Calculated properties

CsTh2As3 (P-6m2) by r²SCAN+rVV10 => net magnetic moment μ 0.00 μ_B/atom
NbTe2 (P63/mmc) by r²SCAN+rVV10 (remark: the magnetic order is undecided) => net magnetic moment μ 0.29 μ_B/atom
NaCaAlAs2 (Cmc21) by r²SCAN+rVV10 => net magnetic moment μ 0.00 μ_B/atom
HfV2 (P6_3/mmc) by DFT-r2SCAN (remark: the magnetic order is undecided) => net magnetic moment μ 0.00 μ_B/atom
MnTi4SnO12 (Cmmm) by r²SCAN+U => net magnetic moment μ 0.00 μ_B/atom
PaMn2 (Fd-3m) by DFT-r2SCAN => net magnetic moment μ 1.35 μ_B/atom
Ni10Al7Bi (I4/mmm) by DFT-r2SCAN => net magnetic moment μ 0.00 μ_B/atom
TlLaO3 (P6_3cm) by DFT-r2SCAN => net magnetic moment μ 0.00 μ_B/atom
Ge7N8 (Cm) by r²SCAN+rVV10 => net magnetic moment μ 0.00 μ_B/atom
CsCu2NbSe2S2 (Cc) by r²SCAN+rVV10 => net magnetic moment μ 0.00 μ_B/atom
NiRhAl2 (Fm-3m) by DFT-r2SCAN => net magnetic moment μ 0.00 μ_B/atom
Al2O3 (C2/c) by DFT-PBEsol => net magnetic moment μ 0.00 μ_B/atom